According to r²SCAN, the magnesium cadmium selenide MgCd4Se5 in I-4m2 has a lowest optical phonon at the zone centre (negative if imaginary) of 35.51 cm⁻¹, a mean electronic relative permittivity of 5.940 and a long-wavelength refractive index (mean over directions) of 2.437.